Computed values

gaseous W(vinyl)Cl5 / PBE0-D3(BJ) / permanent dipole moment: 2.26 D / HOMO level: -8.35 eV / calculated E_gap (HOMO-LUMO): 3.60 eV / ZPE: 125.1 kJ/mol / S°(298 K): 468 J/(mol K) / harmonic wavenumber of the most intense infrared absorption: 378 cm^-1
amorphous Al2O3 film surface with an areal OH density of 7.2/nm², reaction O-H* + MoCl5 → O-MoCl4* + HCl at a full inhibitor layer of trichloro(propyl)silane (bound by Si(nPr)Cl3 + H* → SiC3H7Cl2* + HCl; 2.7 per nm²), supercell area 1.11 nm², p_gas = 10 Pa / transition-state theory on rev-vdW-DF2//r2SCAN+rVV10 (remark: not checked against measurements; one patch of a glass that a learned potential made; the slab has a lower form; with estimated vibrations) / activation energy of the reaction from the adsorbed state, from the local Arrhenius slope at 400 °C: 1.29 eV / log10 of the rate constant from the adsorbed state in s⁻¹ at 400 °C: 2.1 / log10(k_rev/s⁻¹) at 400 °C: 10.9 / log10 of the fraction of impinging molecules that react at 400 °C: -10.2
the reaction SiH3OH* → SiH3* + OH* on W(110) / harmonic transition-state theory on optB88-vdW//rev-vdW-DF2 (remark: the same calculation in rev-vdW-DF2 missed its lab check on barriers; it probably has a faster way to split) / log10(k_f/s⁻¹) at 200 °C: 7.1 / log10(k_f/s⁻¹) at 300 °C: 8.0 / log10(k_f/s⁻¹) at 400 °C: 8.7 / log10 of the reverse reaction rate per site in s⁻¹ at unit coverages and 300 °C: 6.8 / log10 of the probability of reaction per surface impingement from the gas at 300 °C: 0.0
amorphous SiOCN with 11% H (modelled as Si40O40N18C10H14), reaction Si-C + H2 → Si-H + H-C of one molecule with one Si-C bond, at one 1.98 Å bond picked for a low product, with the attacked Si bonded to 3 O and 1 C, and the leaving C to 2 H and 2 Si at angles of 101°, 102° and 140° to the bond / r2SCAN+rVV10 (remark: not checked against measurements; the glass is a bond-switching model) / initial-state energy (molecule next to the bond) referenced to the free gas and the bare glass: -0.13 eV
O vacancy with one H inside, in amorphous InGaO (cation ratio In:Ga = 2:1), q = +1, H–Ga = 1.77 and 1.79 Å, nearest O at 2.60 Å from H / DFT-r2SCAN (remark: a learned potential made the glass; this method's wavenumbers just missed their lab check) / highest harmonic vibrational frequency of H: 1398 cm^-1 / Q_B(H): -0.48 e
Si(100)-(2×1), with one F on each dimer atom, Cl atom (bonded to Mo; one of 2 alike) of intact adsorbed MoO2Cl2, coverage 0.85 per nm² / r2SCAN on r2SCAN+rVV10 geometries (remark: a bond of the surface opens; less sure, as electrons probably drifted into a level that the hole pulls down) / QTAIM charge of Cl in the presence of the core hole, including the hole's charge: 0.12 e / screening electrons gained by the adsorbate with the core hole (Bader count, which overstates charge transfer): 0.38
gas-phase dissociative ionization e⁻ + InH(NEt2) → In(NEt2) + H⁺ + 2 e⁻ / B2GP-PLYP-D3(BJ)//ωB97X-D3(BJ) (remark: not checked against measurements) / thermodynamic energy threshold E_thr at 0 K: 14.46 eV
gaseous GeClBr3, name: tribromochlorogermane / ωB97M-V//ωB97X-D3(BJ) / ΔE for cation relaxation from the neutral equilibrium structure: -0.67 eV / ΔE for anion relaxation from the neutral equilibrium structure: -1.05 eV